DFT results

## In7Ir3 in Im-3m, Cu_Ir, 1 in 12
BEEF-vdW results
remark: doubtful: the k-mesh, or the interpolation on it, may be too coarse
substitution energy: -0.03 eV

## WPd5Cu4 in P4/mmm, (110) surface, 7.9 Å film
r2SCAN+SOC results
remark: doubtful: it includes the strain energy of another functional's geometry
specific surface energy: 1.90 J m-2

## Rb2TeCl2Br4 in I4/m, Al_Te, 1 in 4
PET-OMat-S (machine-learned potential) results
substitution energy: -2.53 eV

## ordered Hf0.5Ti0.5V5 in C2/m
LDA (VWN) results
remark: doubtful: it includes the strain energy of another functional's geometry
ΔE_mix vs. Cmmm TiV5 and Cmmm HfV5: 3.698 meV/atom